ZrRhAs [F-43m]
functional: LDA
hole mass (harmonic mean over directions): 0.357 m_e